Calculated properties

formula, space group, theory, remark, ΔH_mix relative to Sr₃SnO (Pm-3m) and Pb₃SnO (Pm-3m) [meV atom⁻¹]
SrPb₂SnO, "P4/mmm, tetragonal", HSE06 hybrid DFT, doubtful: the cell and its end members may not have kept one structure, -75.88